Sr4ZrTi3O12(001) in P4/mmm, SrO termination above TiO2, SrO, TiO2, SrO and TiO2, from the bulk band edges by HSE06 -> ionization energy 4.5 eV
Mg6Si2N(111) in Fm-3m, Mg3Si termination above N by r²SCAN -> tensile surface stress averaged over directions 1.1 N/m
CaSb2F8(110) in C2/m, F termination above F and Sb, from the bulk band edges by HSE06 -> electron affinity 1.2 eV
La2O2(O2) in C2/m, O-site vacancy, site 4i at 0.15 0 0.86 by r²SCAN with HSE06 band edges (remark: further charges may be stable) -> unpaired electrons (charge 0) 0.00, unpaired electrons (charge -1) 1, unpaired electrons (charge -2) 0.00